Calculated properties

Calculations on a freestanding 1.19 nm thick membrane with (111) surface orientation, made of Au (Fm-3m) (thickness: 5 atomic layers, adsorbate: N (ordered, top side only), coverage: 6.8 atoms/nm²) with PBEsol + non-self-consistent spin-orbit coupling on rescaled r2SCAN geometries yield a density of states at the Fermi level (per atom of the conductor) of 0.339 states/(eV atom).
Calculations on sulfur atoms randomly occupying ruthenium lattice sites in Ru (P6_3/mmc) (N_defects/N_sites = 6.2/100) with r2SCAN on PBEsol geometries yield a density of states at the Fermi level of 0.82 states/(eV atom).
With r²SCAN, we obtain for a free-standing 1.83 nm diameter [110] nanowire of RuAl (Pm-3m) (84 atoms per repeat, as Al42Ru42) (remark: magnetic here, unlike the bulk, perhaps spuriously; functionals differ widely on its moments) a density of states at the Fermi level of 0.695 states/(eV atom).
Calculations on a freestanding 0.44 nm thick membrane with (10-10) surface orientation, made of Ta2N (P-3m1) (5 atomic layers, symmetric Ta termination, as-cut d_12 = 0.89 Å to the subsurface Ta layer) with RPBE on rescaled r2SCAN geometries yield a density of states at the Fermi level of 1.05 states/(eV atom).